| formula | space group | functional | formation energy from the elements [eV atom⁻¹] |
|---|---|---|---|
| TlAuCl2 | #166 | r2SCAN+rVV10 | -0.6 |
| N2TeS2 | C2/m | r2SCAN+rVV10 | 0.1 |
| CdGaICl4 | #12 | r2SCAN+rVV10 | -1.2 |
| Ce5Si3 | #140 | r²SCAN | -0.6 |
| Ca2NiRh4As3 | #115 | r²SCAN | -0.8 |
| KNa4BiO5 | #12 | r²SCAN | -1.5 |
| Nb6Mo5Pd | #71 | r²SCAN | -0.1 |
| SrAg3Ga2 | #12 | r²SCAN | -0.2 |
| NaTlB2Cl8 | #148 | r2SCAN+rVV10 | -1.4 |
| TlYBr4 | #12 | r2SCAN+rVV10 | -1.7 |
| Pd3Pt2Cu3 | #71 | r²SCAN | -0.1 |
| RbTeS3 | #2 | r2SCAN+rVV10 | -0.5 |